First-principles data

formula	symmetry	system	functional	remark	result
unsupported 8-cation-layer HfO2 (110) slab cleaved from the tetragonal P42/nmc phase	-	indexed on a 3.6 × 3.6 × 5.2 Å cell, bare	one-shot HSE06 on r2SCAN+rVV10 orbitals and geometries	not checked against measurements; it may have no barrier to the lower form; only metastable	specific surface energy (mean of both faces) 1.7 J m⁻²; relative energy ΔE referenced to monoclinic P21/c bulk 504.0 meV per cation
LaF3(0001)	-	reaction La* + F* + iPrOH(g) → La(OiPr)* + HF(g) at a top La atom (originally bonded to 9 F), 1.33 nm² cell	r2SCAN+rVV10	not checked against measurements	ligand uptake energy (negative = exothermic) 0.37 eV
amorphous SiO2 with 4.1 OH per 100 Å² of surface	-	dicarbonyl(cyclopentadienyl)(ethyl)ruthenium adsorbed, 1.45 nm² cell, gas at 10 Pa	transition-state theory on optB88-vdW//r2SCAN+rVV10	not checked against measurements; one patch of a glass that a learned potential made; the slab has a lower form	lg θeq for molecular adsorption at 250 °C, with no reactions considered -3.5
surface reaction CHOH_ads → HCO_ads + H_ads on NiSi(111), Ni/Si termination	-	-	r2SCAN+rVV10//rev-vdW-DF2	not checked against measurements	reaction energy for separately adsorbed reactants and products -1.28 eV
MgO	Fm-3m	(110) surface, 16.3 Å slab, with a stepped cut in a cell of 4.20 × 5.93 Å, for the Mg atom 0.10 Å below the outermost atom	r2SCAN	-	partial charge from Bader analysis 1.67 e; minimum Mg-O distance 1.973 Å
gas-phase reaction Mo(MeCp)(CO)(NO) + B(OH)(OSiH3)2 → MoH(OB(OSiH3)2)(MeCp)(CO)(NO)	-	second reactant: a molecular model of boron's hydroxyl; surface modeled: silica	transition-state theory with Eckart tunneling on PBE0-D3(BJ)//ωB97X-D3(BJ)	not checked against measurements	log10(k∞/cm³ molecule⁻¹ s⁻¹) at 100 °C -13.9; log10(k∞/cm³ molecule⁻¹ s⁻¹) at 200 °C -14.4; log10(k∞/cm³ molecule⁻¹ s⁻¹) at 300 °C -14.7; log10(k∞/cm³ molecule⁻¹ s⁻¹) at 400 °C -14.9
cation-codoped polar orthorhombic HfO2 containing Al (12.5% of cation sites) and Nb (12.5% of cation sites)	-	stress-free, one quasi-random Hf24Al4Nb4O64 cell, single domain, axis 1 the long one and 3 along the polarization as counted from fluorite	LDA	not checked against measurements; uncertain, as one strain is very soft	piezoelectric tensor component d33 -2.2 pm/V; piezoelectric tensor component d31 -6.8 pm/V; piezoelectric tensor component d32 -1.5 pm/V; piezoelectric tensor component d15 -4.6 pm/V; piezoelectric tensor component d24 11.3 pm/V
an extra Al atom in amorphous silicon oxycarbide with 9% C and no H	-	charge +1, mean over cells' lowest sites	r2SCAN	this method missed its lab check; the glass is a bond-switching model	separation of the aluminum atom from its closest neighbor 1.83 Å
hydrogenated amorphous silicon, with 10% H (modelled as H12Si108)	-	reaction Si-H + HF → Si-F + H2 of one molecule with one Si-H bond, lowest found in a search over such bonds	PBE0-D3(BJ) on r2SCAN+rVV10 geometries	barely checked against measurements; a learned potential made the glass; some cells of the glass have a lower form; probably about 0.2 eV too low, to judge by coupled cluster on molecules	saddle-point energy (isolated molecule + pristine glass taken as zero) 1.06 eV
the reaction HCOOH* → CHOH* + O* on Rh(111) precovered with 3.0 CH2CHCH2 per nm²	-	1.01 nm² cell	harmonic transition-state theory on RPBE//rev-vdW-DF2	-	lg(k_rev/s⁻¹) at 300 °C, site-normalised, unit coverages 6.9; log10 of the reactive sticking coefficient at 300 °C, neglecting site blocking by the layer -18.5
amorphous In-Ga oxide (In:Ga = 3:1)	-	O atom (bonded to 4 In at 2.12 to 2.39 Å), defect-free, quenched sample 2	HSE06 on r2SCAN geometries	such values missed their lab check; a learned potential made the glass	NQCC C_Q for ¹⁷O 3.50 MHz
dissociative ionization of gas-phase ReI2 by electron impact to give ReI⁺ + I + 2e⁻	-	-	ωB97M-V//ωB97X-D3(BJ)	not checked against measurements	thermochemical threshold at 0 K 10.85 eV
diamond cubic Si	Fd-3m	N on Si's site, charge 0, spin 1/2, about C3v symmetry, nucleus: Si with 4 Si at 2.32 to 2.35 Å, 2.32 Å from the atom with the most spin, mean of 3 alike	DD-PBE0 on HSE06 geometries	-	spin-up minus spin-down electron count in the atom's Voronoi cell 0.028 electrons
fragmentation of an isolated Mo(C6H6)(CO)3 molecule into Mo(CO)3⁻ and C6H6 upon electron attachment	-	-	ωB97M-V//ωB97X-D3(BJ)	not checked against measurements	thermochemical threshold at 0 K 1.57 eV
strontium-doped tetragonal ZrO2 (space group P42/nmc) with Sr on 3.12% of its cation sites and compensating vacancies on 1.56% of its O sites	-	clamped to the polar phase's (111) plane at 0% biaxial strain, in its own lowest orientation, one quasi-random Zr31SrO63 cell	HSE06 on r2SCAN+rVV10 geometries	the same calculation in r2SCAN+rVV10 missed its lab check	ΔE vs. polar Pca21 film 22.2 meV per formula unit
wurtzite gallium nitride	-	Pd replacing Ga, in its lowest form at each charge	HSE06	not checked against measurements	E(−/0) - E_VBM 2.07 eV; pressure coefficient of ε(0/-1) − EV 8 meV/GPa; shift per unit pressure of the (0/-1) trap depth measured from the conduction band edge, EC − ET 30 meV/GPa